Calculated properties

1. N2H3I3 (space group P2_1/m), neutral hydrogen vacancy defect (site 1 of 2), 32-atom host supercell: r²SCAN+D3(BJ) net spin magnetisation per cell 1 μB, maximum local spin moment 0.551 μB